{"formula": "rhombohedral Bi", "sg": "R-3m", "case": "(11-20) surface, 4.6 Å film", "xc": "PBE", "mean distance to the nearest neighbour [Å]": 3.072, "distance between the film's outermost nuclei [Å]": 1.920, "shortest distance between two atoms [Å]": 3.072}
{"formula": "hexagonal manganese monotelluride(11-20) surface", "case": "t_film = 6.3 Å", "xc": "PBE", "remark": "not the ground state", "mean distance to the nearest neighbour [Å]": 2.711, "distance between the film's outermost nuclei [Å]": 4.514, "shortest distance between two atoms [Å]": 2.699}
{"formula": "NaAlSSe", "sg": "R3m", "case": "(11-20) surface, 9.0 Å film", "xc": "LDA", "mean distance to the nearest neighbour [Å]": 2.433, "distance between the film's outermost nuclei [Å]": 7.753, "shortest distance between two atoms [Å]": 2.246}
{"formula": "orthorhombic Sn3ZnO4", "sg": "Pmm2", "case": "free-standing 2D crystal, 2 ML", "xc": "r2SCAN+D3(BJ)", "mean distance to the nearest neighbour [Å]": 2.090, "height between the outermost atoms [Å]": 7.114, "mean spacing of the layers [Å]": 4.816}